Computed values

According to HSE06-D3(BJ)//r2SCAN+rVV10, the reaction OH* + BuSH → SBu* + H2O (BuSH = butanethiol) on amorphous SiO2 with 4.1×10¹⁴ OH/cm² (cell footprint 1.45 nm²) (remark: r2SCAN+rVV10 missed its lab check on barriers; one patch of a glass that a learned potential made; the slab has a lower form) has an activation barrier relative to the adsorbed state of 1.64 eV and a ΔETS (vs. separated reactants) of 0.61 eV.
According to rev-vdW-DF2//r2SCAN+rVV10, the etch step (*Si)GeF3 + HF(g) → *SiH + GeF4(g) (HF breaking the last Ge-Si back bond; once the site has reacted with 2 F2; Ge in place of the reacting Si atom) on Si(100)-(2×1), with one F on each dimer atom (1.18 nm² cell) (remark: r2SCAN+rVV10 missed its lab check on barriers) has an Ea from the adsorbed state of 2.01 eV, an apparent activation barrier relative to the separated reactants of 1.69 eV, an activation energy of the reverse reaction, measured from the adsorbed products of 1.94 eV and a largest cumulative energy rise from any state to a later one on the reaction and desorption pathway of 2.01 eV.